Relaxed structures from a DFT study of a W vacancy near the interface of amorphous HfO2 on monolayer WSe2

They can include metastable forms and reference structures, such as a clean host or a free molecule. Learned potentials proposed many of the starting structures, and made any amorphous part.

A periodic cell (H8Hf50O104Se32W15), relaxed in r2SCAN+rVV10:
209
Lattice="13.1978 0 0 0 11.4296 0 0 0 20.1295" pbc="T T T"
Se 2.094 6.1 1.431
Se 3.819 8.941 1.36
Se 0.463 9.08 1.438
Se 1.966 0.511 1.476
Se 11.926 0.546 1.492
Se 7.096 3.338 1.505
Se 0.405 3.353 1.456
Se 10.363 3.364 1.504
Se 5.43 6.122 1.47
Se 12.01 6.215 1.475
Se 8.722 6.268 1.494
Se 10.381 9.111 1.518
Se 7.14 9.181 1.506
Se 8.702 0.515 1.556
Se 3.754 3.224 1.58
Se 5.297 0.482 1.788
W 2.117 7.998 3.045
W 3.731 5.22 3.137
W 0.437 5.259 3.138
W 7.09 5.252 3.146
W 10.378 5.282 3.148
W 5.511 8.078 3.053
W 12.038 8.123 3.137
W 0.389 11.008 3.097
W 1.959 2.404 3.196
W 8.737 2.433 3.199
W 11.996 2.431 3.176
W 8.728 8.167 3.175
W 10.37 11.005 3.204
W 5.535 2.421 3.251
W 7.123 10.985 3.281
Se 3.75 9.298 4.311
Se 2.101 0.552 4.74
Se 5.395 6.224 4.75
Se 3.716 3.309 4.804
Se 10.375 3.406 4.849
Se 2.1 6.207 4.787
Se 8.728 6.238 4.806
Se 12.018 6.244 4.823
Se 0.544 9.092 4.751
Se 10.407 9.074 4.847
Se 8.778 0.537 4.9
Se 12.033 0.526 4.851
Se 0.396 3.423 4.862
Se 7.15 3.431 4.878
Se 7.047 9.058 4.859
Se 5.557 0.619 5.089
H 5.833 6.611 7.024
H 2.836 5.772 7.086
O 5.392 3.459 7.226
H 8.449 7.053 7.291
H 0.378 0.354 7.439
O 0.932 2.136 7.748
O 3.51 6.119 7.687
O 0.118 10.88 7.682
O 10.963 2.489 7.827
Hf 5.95 1.693 7.925
O 6.116 6.287 7.894
O 8.356 7.732 7.975
O 2.793 9.412 8.179
O 3.999 0.997 8.265
O 7.954 1.35 8.419
O 13.056 5.073 8.46
O 1.015 7.694 8.531
Hf 12.665 3.198 8.601
Hf 4.964 4.683 8.715
O 11.901 8.664 8.892
O 5.998 11.147 8.887
O 10.639 6.415 9.013
Hf 2.375 1.935 9.056
O 3.12 3.842 9.148
Hf 2.973 7.539 9.086
Hf 0.625 9.675 9.082
Hf 9.871 2.02 9.332
Hf 9.967 8.282 9.28
O 4.977 8.539 9.315
Hf 4.048 10.514 9.258
Hf 12.704 6.72 9.534
Hf 6.789 7.479 9.461
O 5.8 2.888 9.633
O 8.725 3.746 9.587
O 9.822 11.202 9.713
O 2.077 0.019 9.796
O 8.058 9.203 9.839
Hf 7.756 11.239 9.849
O 0.787 2.923 10.229
O 6.451 5.459 10.211
O 4.047 6.069 10.214
O 11.662 1.342 10.326
O 11.264 3.661 10.309
Hf 9.872 5.191 10.559
O 1.587 6.257 10.596
O 2.204 9.075 10.608
O 8.742 7.037 10.704
O 13.016 10.604 10.906
Hf 7.209 3.361 10.985
Hf 2.313 4.379 11.027
O 8.309 1.46 11.075
O 3.154 2.208 11.133
O 13.08 8.053 11.174
O 10.444 8.972 11.2
O 4.256 10.798 11.335
Hf 11.11 11.087 11.346
O 11.521 6.08 11.378
O 6.344 7.856 11.563
O 7.006 10.503 11.675
Hf 12.575 2.636 11.795
Hf 1.655 11.015 11.8
Hf 5.169 6.106 11.907
Hf 8.378 8.738 12.048
O 8.765 4.388 12.085
Hf 1.693 7.747 12.106
O 6.235 1.936 12.292
Hf 4.337 1.321 12.413
O 0.789 4.234 12.374
O 3.787 7.875 12.425
O 3.599 4.855 12.496
O 0.724 1.265 12.647
O 6.213 4.444 12.57
Hf 11.654 7.66 12.61
Hf 5.233 9.383 12.6
O 11.234 1.179 12.813
O 9.311 10.682 12.848
Hf 7.572 0.544 13.083
O 1.296 9.516 13.147
O 2.902 0.195 13.339
O 11.67 3.696 13.314
O 0.407 7.002 13.512
O 9.699 8.091 13.494
O 11.851 9.565 13.624
O 5.546 11.311 13.623
O 7.081 8.923 13.699
O 8.509 2.266 13.795
Hf 7.825 4.258 13.911
O 3.664 2.544 13.972
Hf 13.093 5.037 14.088
O 11.369 6.216 14.122
O 7.975 6.259 14.094
O 5.211 6.413 14.064
Hf 10.476 2.361 14.261
Hf 1.862 1.59 14.433
Hf 4.31 4.44 14.484
O 4.75 9.027 14.69
Hf 10.161 10.034 14.709
O 0.643 3.156 14.805
O 2.81 5.669 14.991
Hf 0.281 9.521 14.985
O 9.577 4.272 15.148
Hf 6.637 7.517 15.143
O 7.648 11.361 15.082
O 6.268 4.053 15.158
Hf 9.721 6.52 15.172
O 10.057 0.648 15.412
O 1.199 11.284 15.445
Hf 3.572 7.417 15.45
Hf 5.633 10.749 15.557
O 1.874 8.52 15.704
O 10.072 8.405 15.919
O 11.808 10.381 16
O 11.485 2.575 16.079
O 13.059 5.194 16.131
O 2.227 2.112 16.476
O 4.238 3.863 16.527
O 7.967 6.774 16.477
O 5.276 6.896 16.508
O 6.724 9.327 16.548
O 6.049 1.177 16.613
O 12.76 8.122 16.759
O 4.011 11.084 16.838
Hf 8.272 0.846 16.882
O 8.097 2.914 16.883
Hf 0.241 3.208 16.862
O 10.248 5.857 17.114
Hf 11.373 0.607 17.179
Hf 6.202 3.554 17.157
Hf 10.075 3.722 17.241
Hf 1.977 0.216 17.409
O 9.359 10.535 17.376
O 3.247 7.484 17.483
O 0.051 1.212 17.6
Hf 1.399 8.184 17.756
Hf 10.867 8.903 17.755
Hf 12.349 6.022 17.927
O 9.932 1.715 17.988
Hf 3.212 3.18 18.111
O 11.884 4.04 18.182
O 6.446 5.219 18.248
O 1.409 3.85 18.301
Hf 5.145 0.597 18.401
Hf 8.231 6.416 18.376
Hf 7.462 9.543 18.399
O 1.341 10.051 18.37
O 7.268 0.167 18.537
Hf 4.874 6.735 18.533
O 9.047 8.282 18.615
O 5.259 2.625 18.688
O 0.864 6.585 18.718
O 11.696 10.579 18.698
O 3.148 1.186 18.762
O 9.045 4.541 18.923
O 11.44 7.468 18.926
O 6.661 7.671 18.902
O 3.632 5.111 18.969
H 12.617 10.516 19.009
H 2.72 5.467 19.05
O 5.447 10.075 19.053
H 4.783 9.379 19.265
H 8.571 3.954 19.529
O 3.925 8.04 19.895

A periodic cell (H8Hf50O104Se32W15, net moment 2 μB), relaxed in r2SCAN+rVV10:
209
Lattice="13.1978 0 0 0 11.4296 0 0 0 20.1295" pbc="T T T"
Se 1.883 0.669 1.534
Se 11.87 0.676 1.542
Se 0.343 3.513 1.538
Se 8.635 6.398 1.549
Se 8.626 0.647 1.594
Se 6.985 3.491 1.571
Se 10.294 3.506 1.556
Se 2.026 6.303 1.569
Se 5.281 6.343 1.569
Se 11.946 6.362 1.558
Se 0.399 9.218 1.573
Se 10.294 9.236 1.574
Se 6.982 9.28 1.618
Se 3.681 3.391 1.656
Se 3.623 9.326 1.742
Se 5.239 0.615 1.836
W 8.658 2.566 3.24
W 11.922 2.558 3.238
W 0.359 5.401 3.24
W 6.989 5.415 3.203
W 10.297 5.419 3.211
W 2.049 8.181 3.237
W 5.343 8.249 3.243
W 8.643 8.294 3.241
W 11.94 8.259 3.231
W 0.295 11.16 3.214
W 1.914 2.54 3.256
W 5.423 2.558 3.332
W 3.647 5.363 3.251
W 10.294 11.136 3.252
W 7.048 11.153 3.34
Se 2.074 0.6 4.756
Se 11.923 0.671 4.933
Se 3.641 3.435 4.91
Se 0.329 3.521 4.936
Se 10.289 3.538 4.901
Se 7.071 3.569 4.913
Se 2.009 6.317 4.924
Se 5.318 6.329 4.86
Se 8.641 6.367 4.864
Se 11.921 6.368 4.913
Se 0.415 9.23 4.876
Se 3.688 9.197 4.883
Se 6.987 9.207 4.933
Se 10.304 9.219 4.918
Se 8.709 0.687 4.955
Se 5.492 0.739 5.144
H 5.773 6.694 7.074
O 5.441 3.46 7.236
H 2.768 5.643 7.285
H 8.497 7.007 7.332
H 0.405 0.352 7.502
O 3.521 6.085 7.697
O 0.148 10.86 7.683
O 0.959 2.1 7.752
O 10.995 2.503 7.81
O 6.119 6.321 7.898
Hf 5.983 1.7 7.979
O 8.406 7.709 7.991
O 2.831 9.394 8.188
O 4.036 0.978 8.267
O 7.988 1.35 8.421
O 13.113 5.048 8.477
O 1.055 7.678 8.543
Hf 12.701 3.171 8.619
Hf 5.01 4.69 8.727
O 11.949 8.648 8.903
O 6.041 11.141 8.9
O 10.692 6.398 9.023
Hf 2.41 1.901 9.069
O 3.172 3.812 9.132
Hf 3.01 7.529 9.116
Hf 0.666 9.661 9.099
Hf 9.925 2.018 9.334
Hf 10.018 8.265 9.303
O 5.016 8.535 9.332
Hf 4.088 10.496 9.267
Hf 6.838 7.478 9.48
O 8.783 3.746 9.586
Hf 12.747 6.699 9.556
O 5.84 2.897 9.651
O 9.873 11.205 9.701
O 8.114 9.197 9.84
O 2.104 11.41 9.791
Hf 7.807 11.23 9.857
O 0.847 2.918 10.23
O 6.511 5.471 10.186
O 4.098 6.055 10.214
O 11.753 1.338 10.264
O 11.312 3.648 10.32
Hf 9.925 5.184 10.588
O 1.648 6.245 10.601
O 2.256 9.047 10.62
O 8.8 7.032 10.719
O 13.057 10.579 10.917
Hf 7.288 3.325 10.99
Hf 2.364 4.361 11.002
O 8.381 1.451 11.067
O 3.189 2.13 11.111
O 13.126 8.024 11.193
O 10.496 8.978 11.212
O 4.293 10.772 11.336
Hf 11.161 11.107 11.331
O 11.575 6.07 11.393
O 6.394 7.842 11.577
O 7.066 10.497 11.674
Hf 12.636 2.647 11.803
Hf 1.698 10.996 11.823
Hf 5.235 6.066 11.895
O 8.851 4.345 12.102
Hf 1.727 7.739 12.129
Hf 8.449 8.746 12.061
O 6.288 1.903 12.275
Hf 4.386 1.287 12.41
O 0.876 4.234 12.382
O 3.75 4.696 12.395
O 3.825 7.809 12.448
O 6.321 4.43 12.518
Hf 5.275 9.369 12.593
O 0.76 1.245 12.654
O 11.257 1.237 12.734
Hf 11.7 7.653 12.654
O 9.372 10.664 12.87
Hf 7.638 0.519 13.112
O 1.364 9.497 13.166
O 2.949 0.164 13.346
O 11.781 3.707 13.341
O 9.739 8.048 13.501
O 0.447 7.083 13.599
O 5.603 11.296 13.612
O 7.144 8.935 13.7
O 11.912 9.52 13.673
O 8.559 2.246 13.785
Hf 7.849 4.221 13.914
O 3.694 2.474 13.982
Hf 0.032 5.044 14.132
O 7.977 6.224 14.091
O 5.229 6.308 14.069
Hf 10.532 2.396 14.248
O 11.441 6.193 14.152
Hf 4.286 4.355 14.43
Hf 1.878 1.531 14.459
O 2.686 5.59 14.621
O 4.794 8.997 14.625
O 0.691 3.126 14.839
Hf 10.232 10.029 14.778
O 6.247 3.874 15.077
O 9.603 4.255 15.135
Hf 6.634 7.533 15.083
Hf 0.342 9.402 15.061
O 7.705 11.347 15.102
Hf 9.749 6.49 15.153
O 10.229 0.648 15.293
Hf 3.497 7.285 15.28
O 1.225 11.239 15.443
Hf 5.631 10.734 15.552
O 2.054 8.586 15.795
O 10.164 8.345 15.938
O 11.932 10.303 16.035
O 11.508 2.597 16.099
O 13.151 5.188 16.158
O 7.948 6.842 16.439
O 5.197 7.106 16.427
O 2.292 2.077 16.477
O 4.23 3.978 16.534
O 6.072 1.132 16.635
O 6.677 9.346 16.592
O 12.888 8.01 16.842
O 4.017 11.064 16.81
Hf 8.311 0.772 16.929
O 8.136 2.856 16.875
Hf 0.248 3.219 16.9
Hf 11.405 0.577 17.135
Hf 6.203 3.391 17.073
O 10.208 5.834 17.091
O 2.957 6.592 17.113
O 9.616 10.6 17.159
Hf 10.097 3.722 17.256
Hf 1.953 0.147 17.409
O 0.09 1.188 17.599
Hf 10.81 8.909 17.792
Hf 12.37 6.123 17.906
Hf 1.678 8.007 17.856
O 9.973 1.681 17.993
Hf 3.222 3.11 18.087
O 6.454 5.136 18.054
O 11.904 4.095 18.172
Hf 8.175 6.433 18.32
Hf 4.745 6.478 18.252
O 1.388 9.954 18.323
Hf 5.089 0.496 18.421
O 1.429 3.775 18.371
O 7.321 0.052 18.534
Hf 7.085 9.431 18.544
O 8.871 8.373 18.601
O 5.241 2.571 18.664
O 11.744 10.547 18.71
O 3.124 1.125 18.786
O 9.011 4.574 18.927
O 0.792 6.617 18.903
O 11.265 7.408 18.94
O 6.467 7.495 18.924
H 12.691 10.425 18.916
O 3.596 8.068 18.994
O 3.644 4.954 19.162
H 2.721 5.269 19.241
H 4.091 8.9 19.223
O 5.273 10.093 19.177
H 8.476 3.983 19.474

A periodic cell (H8Hf50O104Se32W15, charge -1, net moment 3 μB), relaxed in r2SCAN+rVV10:
209
Lattice="13.1978 0 0 0 11.4296 0 0 0 20.1295" pbc="T T T"
Se 0.353 3.509 1.55
Se 8.629 6.412 1.542
Se 1.915 0.635 1.56
Se 8.646 0.67 1.583
Se 11.888 0.678 1.557
Se 6.99 3.505 1.571
Se 10.3 3.514 1.559
Se 2.021 6.325 1.582
Se 5.27 6.346 1.561
Se 11.943 6.365 1.567
Se 0.372 9.21 1.566
Se 6.975 9.302 1.616
Se 10.286 9.252 1.574
Se 3.677 3.391 1.665
Se 3.62 9.323 1.706
Se 5.262 0.633 1.839
W 8.664 2.577 3.24
W 11.923 2.568 3.244
W 0.36 5.4 3.244
W 3.647 5.371 3.249
W 6.985 5.431 3.199
W 10.287 5.428 3.21
W 1.996 8.22 3.244
W 5.32 8.255 3.222
W 8.638 8.307 3.233
W 11.924 8.271 3.235
W 0.307 11.132 3.223
W 1.918 2.521 3.269
W 5.427 2.581 3.332
W 7.072 11.2 3.329
W 10.29 11.152 3.255
Se 2.089 0.593 4.763
Se 3.678 9.258 4.838
Se 11.931 0.674 4.933
Se 3.641 3.445 4.91
Se 0.332 3.526 4.94
Se 7.076 3.589 4.91
Se 10.289 3.551 4.902
Se 2.004 6.338 4.914
Se 5.311 6.352 4.853
Se 8.632 6.386 4.859
Se 11.912 6.371 4.908
Se 0.381 9.22 4.901
Se 6.964 9.229 4.904
Se 10.286 9.231 4.918
Se 8.721 0.706 4.963
Se 5.505 0.756 5.145
H 2.866 5.749 7.114
H 5.828 6.649 7.057
O 5.436 3.454 7.243
H 8.49 7.044 7.305
H 0.406 0.346 7.486
O 3.545 6.097 7.709
O 0.146 10.864 7.704
O 0.963 2.095 7.759
O 10.991 2.505 7.816
O 6.151 6.296 7.902
Hf 5.986 1.688 7.952
O 8.405 7.722 7.991
O 2.826 9.39 8.199
O 4.041 0.971 8.275
O 7.99 1.346 8.425
O 13.107 5.04 8.499
O 1.054 7.673 8.549
Hf 12.703 3.161 8.615
Hf 5.014 4.68 8.729
O 11.949 8.646 8.908
O 6.044 11.133 8.898
O 10.689 6.397 9.026
Hf 2.415 1.896 9.07
O 3.177 3.804 9.143
Hf 3.009 7.521 9.112
Hf 0.67 9.658 9.102
Hf 9.922 2.014 9.333
Hf 10.018 8.264 9.3
O 5.021 8.53 9.332
Hf 4.092 10.49 9.268
Hf 6.84 7.473 9.477
O 5.847 2.889 9.648
O 8.78 3.742 9.589
Hf 12.744 6.697 9.559
O 9.871 11.201 9.702
O 8.113 9.195 9.848
O 2.108 11.407 9.8
Hf 7.804 11.229 9.859
O 0.848 2.912 10.233
O 6.51 5.465 10.198
O 4.1 6.057 10.212
O 11.757 1.332 10.256
O 11.306 3.64 10.328
Hf 9.923 5.179 10.588
O 1.65 6.242 10.607
O 2.254 9.045 10.63
O 8.797 7.028 10.716
O 13.055 10.573 10.922
Hf 7.282 3.318 10.989
Hf 2.362 4.358 11
O 8.378 1.446 11.071
O 3.189 2.122 11.117
O 13.125 8.018 11.198
O 10.495 8.975 11.213
O 4.301 10.765 11.339
Hf 11.16 11.105 11.327
O 11.571 6.065 11.396
O 6.394 7.838 11.582
O 7.063 10.494 11.68
Hf 12.636 2.642 11.799
Hf 1.694 10.988 11.826
Hf 5.235 6.063 11.895
O 8.847 4.346 12.104
Hf 1.728 7.735 12.133
Hf 8.448 8.743 12.061
O 6.285 1.896 12.28
Hf 4.385 1.277 12.412
O 0.874 4.228 12.381
O 3.75 4.692 12.392
O 6.314 4.421 12.523
O 3.826 7.806 12.457
Hf 5.279 9.365 12.602
O 0.757 1.238 12.656
O 11.252 1.237 12.724
Hf 11.699 7.649 12.657
O 9.37 10.659 12.872
Hf 7.636 0.513 13.117
O 1.36 9.49 13.17
O 2.947 0.155 13.348
O 11.779 3.704 13.337
O 9.737 8.04 13.499
O 0.446 7.074 13.599
O 5.602 11.289 13.623
O 7.149 8.93 13.706
O 11.911 9.511 13.681
O 8.557 2.242 13.783
Hf 7.847 4.218 13.915
O 3.694 2.466 13.982
Hf 0.03 5.037 14.129
O 7.973 6.219 14.097
O 5.232 6.303 14.071
Hf 10.53 2.394 14.244
O 11.439 6.188 14.152
Hf 4.29 4.346 14.427
Hf 1.876 1.524 14.462
O 2.688 5.58 14.615
O 4.801 8.99 14.633
O 0.687 3.117 14.834
Hf 10.228 10.026 14.782
O 6.247 3.866 15.078
O 9.601 4.25 15.131
Hf 6.637 7.532 15.095
Hf 0.339 9.392 15.07
O 7.707 11.348 15.108
Hf 9.748 6.485 15.154
O 10.245 0.643 15.277
Hf 3.502 7.273 15.279
O 1.222 11.234 15.445
Hf 5.63 10.729 15.568
O 2.062 8.579 15.785
O 10.162 8.339 15.938
O 11.93 10.294 16.041
O 11.504 2.597 16.094
O 13.153 5.181 16.151
O 7.951 6.836 16.447
O 5.199 7.097 16.429
O 2.288 2.076 16.474
O 4.23 3.971 16.53
O 6.072 1.127 16.646
O 6.678 9.347 16.608
O 12.896 8.003 16.822
O 4.014 11.066 16.813
Hf 8.304 0.769 16.94
O 8.134 2.853 16.872
Hf 0.247 3.214 16.896
Hf 11.404 0.576 17.128
Hf 6.202 3.393 17.079
O 10.216 5.825 17.081
O 2.957 6.577 17.105
O 9.614 10.6 17.138
Hf 10.095 3.72 17.255
Hf 1.951 0.146 17.413
O 0.086 1.186 17.595
Hf 1.682 8 17.847
Hf 10.803 8.909 17.793
Hf 12.371 6.117 17.9
O 9.969 1.676 17.986
Hf 3.219 3.114 18.09
O 6.453 5.137 18.053
O 11.903 4.089 18.164
Hf 8.17 6.436 18.335
Hf 4.741 6.476 18.258
O 1.386 9.946 18.305
Hf 5.085 0.501 18.438
O 1.426 3.78 18.36
O 7.323 0.053 18.546
O 8.87 8.377 18.595
Hf 7.077 9.433 18.575
O 5.239 2.577 18.663
O 11.72 10.554 18.709
O 3.122 1.13 18.782
O 9.014 4.576 18.92
O 0.792 6.613 18.889
O 11.265 7.404 18.923
O 6.465 7.493 18.924
O 3.596 8.076 18.954
H 12.653 10.443 18.966
O 3.644 4.95 19.16
H 4.076 8.902 19.225
O 5.262 10.094 19.169
H 2.726 5.268 19.278
H 8.512 3.995 19.508

A periodic cell (H8Hf50O104Se32W15, charge -4, net moment 2 μB), relaxed in r2SCAN+rVV10:
209
Lattice="13.1978 0 0 0 11.4296 0 0 0 20.1295" pbc="T T T"
Se 1.907 0.662 1.516
Se 8.667 0.653 1.513
Se 0.335 3.509 1.526
Se 7.003 3.47 1.494
Se 10.306 3.496 1.526
Se 5.263 6.277 1.527
Se 8.618 6.395 1.494
Se 11.934 0.633 1.585
Se 3.638 3.362 1.643
Se 2.007 6.316 1.608
Se 11.942 6.355 1.55
Se 0.398 9.186 1.565
Se 10.295 9.23 1.556
Se 6.93 9.28 1.599
Se 5.264 0.633 1.669
Se 3.642 9.316 1.754
W 1.879 2.493 3.234
W 8.662 2.546 3.189
W 11.921 2.566 3.22
W 3.653 5.327 3.231
W 0.334 5.362 3.239
W 6.992 5.374 3.152
W 10.271 5.414 3.174
W 5.268 8.162 3.206
W 8.628 8.282 3.188
W 11.931 8.253 3.225
W 0.361 11.068 3.235
W 10.264 11.136 3.229
W 7.082 11.226 3.247
W 5.442 2.58 3.257
W 2.003 8.218 3.274
Se 2.099 0.565 4.766
Se 5.34 6.272 4.839
Se 8.612 6.369 4.82
Se 6.929 9.231 4.819
Se 11.928 0.643 4.885
Se 8.697 0.689 4.929
Se 3.625 3.391 4.853
Se 0.315 3.495 4.94
Se 7.08 3.537 4.87
Se 10.27 3.533 4.859
Se 1.997 6.29 4.896
Se 11.887 6.35 4.886
Se 3.711 9.086 4.943
Se 0.373 9.187 4.922
Se 10.261 9.211 4.885
Se 5.451 0.719 5.077
H 3.077 5.949 6.9
H 5.936 6.602 7.02
O 5.435 3.457 7.238
H 8.499 7.134 7.264
H 0.468 0.284 7.355
O 3.569 6.106 7.726
O 0.179 10.863 7.72
Hf 5.998 1.67 7.845
O 1.002 2.093 7.756
O 10.967 2.566 7.784
O 6.205 6.296 7.906
O 8.429 7.76 8.002
O 2.829 9.401 8.232
O 4.067 0.971 8.28
O 7.993 1.366 8.408
Hf 12.715 3.116 8.58
O 13.104 5.013 8.563
O 1.066 7.67 8.555
Hf 5.044 4.681 8.714
O 11.964 8.66 8.924
O 6.062 11.137 8.889
O 10.707 6.405 9.044
Hf 2.442 1.899 9.064
O 3.213 3.802 9.147
Hf 3.025 7.513 9.096
Hf 0.704 9.659 9.1
Hf 9.915 2.055 9.293
Hf 10.04 8.27 9.312
O 5.045 8.537 9.342
Hf 4.113 10.498 9.28
Hf 6.861 7.494 9.476
O 5.883 2.905 9.628
O 8.779 3.775 9.59
Hf 12.767 6.693 9.57
O 9.871 11.253 9.664
O 2.142 11.419 9.826
O 8.142 9.226 9.874
Hf 7.8 11.264 9.859
O 11.849 1.346 10.097
O 0.885 2.924 10.211
O 6.527 5.502 10.214
O 4.111 6.061 10.216
O 11.289 3.625 10.336
Hf 9.937 5.186 10.605
O 1.665 6.243 10.608
O 2.269 9.051 10.647
O 8.834 7.053 10.736
O 13.07 10.575 10.912
Hf 7.277 3.329 10.986
Hf 2.4 4.364 10.987
O 8.363 1.474 11.058
O 3.221 2.146 11.127
O 13.147 8.02 11.208
O 10.523 9.024 11.225
Hf 11.191 11.162 11.226
O 11.593 6.062 11.41
O 4.33 10.772 11.351
O 6.424 7.862 11.6
Hf 12.672 2.659 11.742
O 7.069 10.522 11.697
Hf 1.7 10.962 11.848
Hf 5.258 6.088 11.902
O 8.857 4.359 12.118
Hf 1.764 7.733 12.143
Hf 8.478 8.787 12.075
O 6.293 1.92 12.321
Hf 4.391 1.282 12.43
O 0.906 4.205 12.367
O 3.774 4.71 12.392
O 11.203 1.319 12.533
O 6.331 4.446 12.529
O 3.862 7.818 12.479
O 0.74 1.218 12.645
Hf 5.317 9.39 12.633
Hf 11.738 7.651 12.672
O 9.362 10.663 12.913
Hf 7.634 0.526 13.162
O 1.386 9.462 13.182
O 11.79 3.714 13.286
O 2.946 0.159 13.352
O 9.772 8.066 13.522
O 0.47 7.015 13.557
O 7.203 8.959 13.731
O 5.591 11.295 13.658
O 8.609 2.242 13.794
O 11.992 9.438 13.792
Hf 7.861 4.22 13.93
O 3.687 2.473 13.991
Hf 0.033 5.02 14.102
O 7.985 6.223 14.139
O 5.272 6.317 14.094
Hf 10.582 2.386 14.186
O 11.445 6.188 14.158
Hf 4.301 4.352 14.425
Hf 1.861 1.513 14.478
O 2.717 5.596 14.604
O 4.863 9.002 14.652
O 0.65 3.08 14.805
Hf 10.279 9.965 14.791
O 10.689 0.545 15.013
O 6.251 3.839 15.075
O 9.608 4.256 15.133
Hf 6.66 7.574 15.136
O 7.639 0.096 15.154
Hf 9.761 6.486 15.183
Hf 0.384 9.334 15.178
Hf 3.559 7.29 15.273
O 1.186 11.25 15.462
Hf 5.588 10.781 15.647
O 2.216 8.656 15.761
O 10.188 8.303 16.009
O 11.469 2.62 16.07
O 13.155 5.133 16.103
O 11.963 10.128 16.261
O 2.265 2.092 16.47
O 4.218 3.986 16.522
O 7.96 6.874 16.49
O 5.229 7.141 16.47
O 13.159 7.81 16.618
O 6.659 9.424 16.669
O 6.036 1.142 16.802
O 9.551 10.673 16.828
O 3.968 11.119 16.823
O 8.096 2.874 16.895
Hf 0.227 3.205 16.892
Hf 11.42 0.583 17.011
Hf 8.218 0.786 17.064
Hf 6.169 3.4 17.099
O 10.212 5.821 17.091
O 2.998 6.569 17.08
Hf 10.078 3.729 17.242
Hf 1.95 0.137 17.432
O 0.055 1.19 17.576
Hf 12.385 6.155 17.799
Hf 1.712 7.947 17.839
O 9.95 1.654 17.895
Hf 10.6 9.03 17.886
O 6.451 5.149 18.049
Hf 3.184 3.136 18.096
O 11.894 4.109 18.12
O 1.412 9.894 18.21
O 1.391 3.793 18.344
Hf 4.726 6.455 18.295
Hf 8.128 6.439 18.385
Hf 5.054 0.57 18.626
O 8.794 8.436 18.635
O 7.346 0.033 18.674
O 5.195 2.664 18.701
Hf 6.925 9.438 18.704
O 3.089 1.17 18.797
O 11.348 7.532 18.789
O 11.352 10.744 18.752
O 9 4.586 18.912
O 0.757 6.584 18.859
O 6.432 7.468 18.965
O 3.5 7.897 19.094
O 5.151 10.111 19.14
O 3.623 4.934 19.157
H 2.747 5.281 19.417
H 8.548 4.028 19.564
H 11.759 10.978 19.6
H 3.657 8.481 19.881
